{"formula": "Ti4V2In3C3", "sg": "C2/c", "xc": "r2SCAN", "plasma energy ħω_p [eV]": 2.20, "rms electron group velocity at E_F [×10⁵ m/s]": 2.42, "ρ·λ [×10⁻¹⁶ Ω m²]": 27.0, "minimum plasma frequency [eV]": 1.64, "highest plasma frequency ω_p in any direction [eV]": 2.47, "resistivity scaling figure of merit ρλ for the best axis [×10⁻¹⁶ Ω m²]": 22.0}
{"formula": "SrCa2MgRh", "sg": "P4/mmm", "xc": "r2SCAN", "imaginary part of the interband dielectric function at 3 eV": 5.2, "imaginary part of the interband dielectric function at 5 eV": 2.5}